Simulation summary

DFT (PBEsol) predicts that a sulfur-on-chlorine substitution in YbH2O2Cl (P2_1/m) (1 of 4 replaced) (remark: doubtful: the cell may not be fully relaxed) has an electronic DOS in a window of about ±0.4 eV centered on the Fermi energy of 2.615 states/eV per atom.
DFT (PBEsol) predicts that the (110) facet of Nb5S2 (I4/mmm) (7.1-Å-thick slab) has an electronic DOS in a window of about ±0.2 eV centered on the Fermi energy of 1.007 states/eV per atom.
PET-MAD-S 1.6 (machine-learned potential) gives a neutral sulfur interstitial in 2H-tungsten disulphide (supercell of 24 atoms, under tungsten-rich conditions) (remark: doubtful: it includes the strain energy of another functional's geometry) an E_form of 4.25 eV.
r2SCAN meta-GGA predicts that Si substituting for Al (site 2 of 3) in La2PtPd3Al4 (P-4m2) (1 in 16) has an electronic DOS in a window of about ±0.4 eV centered on the Fermi energy of 0.657 states/eV per atom.